Computed values

K2OsF6 (P-3m1); DFT (r2SCAN); valence-band hole effective mass within the ab plane 40 m_e